First-principles data

[GGA-PBEsol] A15 Ti3Pt: frequency of the lowest Γ-point optical mode (negative values denote imaginary frequencies) = 117.7 cm-1
[CHGNet 0.3.0 (machine-learned potential)] YPd2In (P63/mmc), at a pressure of 9 GPa: frequency of the lowest Γ-point optical mode (negative values denote imaginary frequencies) = 41.18 cm-1